ordered Hg₀.₇₅Zn₀.₂₅S₀.₂₅Te₀.₇₅ (R3m, rhombohedral) / HSE06 / calculated band-gap energy: 0.49 eV
TiTaNbIr (F-43m) / WC / calculated band-gap energy: 0.00 eV